InGaZnO4 in the amorphous phase, O atom (bonded to 3 Ga at 1.85 to 1.91 Å), defect-free, melt-quenched sample 1 by r2SCAN with semicore states (remark: such values missed their lab check; a learned potential made the glass) => ¹⁷O C_Q 5.40 MHz
Nb-Rh compound NbRh (No. 10), r²SCAN meta-GGA geometry, axes labelled c, a, b from longest to shortest by r2SCAN + Boltzmann transport with a constant mean free path (remark: not checked against measurements; the lattice has imaginary phonons at 295 K in one or more functionals) => [ρ(B) − ρ(0)]/ρ(0) (orbital, B ⊥ J, mean of three axes, Bλ = 100 T nm) 1.9 %, [ρ(B) − ρ(0)]/ρ(0) (orbital, B ⊥ J, mean of three axes, Bλ = 1000 T nm) 47 %, longitudinal orbital magnetoresistance Δρ/ρ at Bℓ = 100 T nm, averaged over three axes 0.74 %, longitudinal orbital magnetoresistance Δρ/ρ at Bℓ = 1000 T nm, averaged over three axes 16 %
gaseous B(OiPr)2⁺, singlet, cation of: diisopropoxoboron by ωB97X-D3(BJ) => Hirshfeld charge on B 0.51 e, Hirshfeld charge on each isopropoxo ligand 0.24 e
the aqueous half-reaction [MoO(OH)2(H2O)3]⁺ + e⁻ ⇌ [Mo(OH)4(H2O)2] by ωB97M-V/SMD//B3LYP-D4 with no outer waters and a literature proton hydration energy (remark: this method missed its lab check; the method's mean absolute error on like measurements is 0.49 V) => standard-state reduction potential referenced to SHE -0.19 V